| Crystal | System | Method | Remark | Result |
|---|---|---|---|---|
| amorphous InGaZnO_x (In/Ga/Zn molar ratio 3/2/1) | O vacancy holding one H (charge -1; with two electrons trapped on metals) | DFT-r2SCAN | not checked against measurements; a learned potential made the glass; with the core hole its sign may differ; most sites may ionize in a larger cell; some sites include a lasting rearrangement of the glass; most sites are probably less stable than at charge +1 | scatter (1σ) of the initial-state O 1s binding-energy shift among 32 sites, each averaged over the O within 4 Å of the defect, relative to the same atoms without it 0.11 eV |
| amorphous InGaZnO_x (In/Ga/Zn molar ratio 1/1/4) | interstitial H (charge +1) | DFT-r2SCAN | not checked against measurements; a learned potential made the glass; with the core hole its sign may differ; most sites include a lasting rearrangement of the glass | 1σ of the initial-state O 1s ΔBE across 23 sites (mean over non-OH O within 4 Å of the defect, vs. the same atoms without the defect) 0.06 eV |